First-principles data

The (105) surface of ThSi2-type YSi2 [I41/amd] was studied in the study of adsorption in BEEF-vdW (on RPBE's structures), where its BEEF-vdW ensemble uncertainty in the H adsorption energy equals 0.06 eV, its σ(E_ads) of CO from the BEEF-vdW ensemble equals 0.15 eV and its BEEF-vdW ensemble uncertainty in the adsorption energy difference between H and CO equals 0.10 eV. The (31-1) surface of Ta2Cr2C3 [C2/m] was studied in the study of adsorption in BEEF-vdW (on RPBE's structures), where its BEEF-vdW ensemble uncertainty in the H adsorption energy equals 0.10 eV. a (111)-oriented dihafnium nitride surface [P4_2/mnm, no. 136] was studied in the study of adsorption in BEEF-vdW (on RPBE's structures), where its BEEF-vdW ensemble uncertainty in the H adsorption energy equals 0.07 eV. Within the study of adsorption in BEEF-vdW (on RPBE's structures), a (10-10)-oriented Pd6BeSb2 surface [P-62m, no. 189] is found to have a BEEF-vdW ensemble uncertainty in the H adsorption energy of 0.11 eV, a BEEF-vdW ensemble uncertainty in the S adsorption energy of 0.19 eV and a BEEF-vdW error estimate for the adsorption energy of hydrogen relative to that of sulfur of 0.13 eV. The (110) surface of alpha-MoSi2 [I4/mmm] was studied in the study of adsorption in BEEF-vdW (on RPBE's structures), where its BEEF-vdW ensemble uncertainty in the H adsorption energy equals 0.13 eV, its σ(E_ads) of CO from the BEEF-vdW ensemble equals 0.11 eV and its BEEF-vdW ensemble uncertainty in the adsorption energy difference between H and CO equals 0.13 eV. a (110)-oriented Zr3Bi surface [I-4, no. 82] was studied in the study of adsorption in BEEF-vdW (on RPBE's structures), where its BEEF-vdW ensemble uncertainty in the H adsorption energy equals 0.06 eV. a (311)-oriented TaGa2 surface [Cmmm, no. 65] (slab: large) was studied in the study of adsorption in BEEF-vdW (on RPBE's structures), where its BEEF-vdW ensemble uncertainty in the H adsorption energy equals 0.06 eV. The (101) surface of PrMgRh [Pnma] (slab: large) was studied in the study of adsorption in BEEF-vdW (on RPBE's structures), where its BEEF-vdW ensemble uncertainty in the H adsorption energy equals 0.07 eV.